With ωB97M-V//ωB97X-D3(BJ), we obtain for the reaction Zr(O)H2(g) + e⁻ → ZrH2⁻(g) + O(g) (remark: not checked against measurements) a thermochemical threshold energy at 0 K of 7.15 eV. Calculations on the gas-phase dissociative electron attachment e⁻ + AsCl2(OtBu) → AsCl2 + OtBu⁻ with PBE0-D3(BJ)//ωB97X-D3(BJ) (remark: not checked against measurements) yield a thermochemical threshold energy at 0 K of 1.32 eV. Calculations on the gas-phase dissociative electron attachment e⁻ + n-C4H10 → C2H5⁻ + C2H5 (parent molecule: butane) with CCSD(T)//ωB97X-D3(BJ) (remark: not checked against measurements) yield a thermochemical threshold energy at 0 K of 3.93 eV. With PBE0-D3(BJ)//ωB97X-D3(BJ), we obtain for dissociative electron capture by gaseous BH2(NH3) to form the BH2⁻ anion and neutral NH3 (remark: not checked against measurements; a ground state's spin is unsure) a thermochemical threshold energy at 0 K of 1.04 eV. Calculations on the reaction MoBr4(g) + e⁻ → MoBr3⁻(g) + Br(g) with B2GP-PLYP-D3(BJ)//ωB97X-D3(BJ) (remark: not checked against measurements) yield a thermochemical threshold energy at 0 K of 0.48 eV. Calculations on the gas-phase dissociative ionization e⁻ + TeCl(NHMe) → Te(NHMe) + Cl⁺ + 2 e⁻ with ωB97M-V//ωB97X-D3(BJ) (remark: not checked against measurements) yield a thermochemical threshold energy at 0 K of 15.75 eV. With B2GP-PLYP-D3(BJ)//ωB97X-D3(BJ), we obtain for the O⁻ + CuO⁺ ion-pair channel of gas-phase CuO2 under electron impact (remark: not checked against measurements; the double hybrid and the other functionals disagree; a ground state's spin is unsure) a thermochemical threshold energy at 0 K of 9.70 eV. Calculations on the Cl⁻ + B(SiCl3)Cl⁺ ion-pair channel of gas-phase B(SiCl3)Cl2 under electron impact with CCSD(T)//ωB97X-D3(BJ) (remark: not checked against measurements) yield a thermochemical threshold energy at 0 K of 8.75 eV. Calculations on Cl⁺ fragment ion production via e⁻ + MoOCl → MoO + Cl⁺ + 2e⁻ in the gas phase with r²SCAN-D4//ωB97X-D3(BJ) (remark: not checked against measurements) yield a thermochemical threshold energy at 0 K of 17.75 eV. Calculations on the gas-phase dissociative ionization e⁻ + PhNO2 → C6H4NO2⁺ (SMILES O=[N+]([O-])c1[c]cccc1) (rearranged) + H + 2 e⁻ (parent molecule: nitrobenzene) with r²SCAN-D4//ωB97X-D3(BJ) yield a thermochemical threshold energy at 0 K of 12.28 eV. Calculations on the gas-phase electron-impact dissociative ionization e + RuFCl2 → RuCl2⁺ + F + 2e with PBE0-D3(BJ)//ωB97X-D3(BJ) (remark: not checked against measurements) yield a thermochemical threshold energy at 0 K of 12.92 eV. With PBE0-D3(BJ)//ωB97X-D3(BJ), we obtain for the gas-phase ion-pair formation e⁻ + NiCl2(OMe2) → NiCl(OMe2)⁺ + Cl⁻ + e⁻ (remark: not checked against measurements) a thermochemical threshold energy at 0 K of 7.40 eV. With r²SCAN-D4//ωB97X-D3(BJ), we obtain for the gas-phase dissociative ionization e⁻ + SeH(SiMe3) → SeH + SiMe3⁺ + 2 e⁻ (remark: not checked against measurements) a thermochemical threshold energy at 0 K of 9.71 eV. With ωB97M-V//ωB97X-D3(BJ), we obtain for the gas-phase dissociative ionization e⁻ + C2F3I → CFICF⁺ (rearranged) + F + 2 e⁻ (parent molecule: trifluoroiodoethylene) a thermochemical threshold energy at 0 K of 14.37 eV. With B2GP-PLYP-D3(BJ)//ωB97X-D3(BJ), we obtain for electron-impact ion-pair formation from gas-phase Mo(C2H4)(CO)3 producing Mo(CO)3⁻ and C2H4⁺ (remark: not checked against measurements) a thermochemical threshold energy at 0 K of 10.29 eV. Calculations on the gas-phase dissociative electron attachment e⁻ + AlMe2(SMe) → AlMe(SMe)⁻ + CH3 with ωB97M-V//ωB97X-D3(BJ) (remark: not checked against measurements) yield a thermochemical threshold energy at 0 K of 2.13 eV.